Simulation summary

MS-PBEl gives CdGaSbSe in R3m (-3% equibiaxial strain in (0001), other strain components zero) an E_strained − E_unstrained of 19.15 meV/atom and an average in-plane normal stress (+ tensile, − compressive) of -3.662 GPa.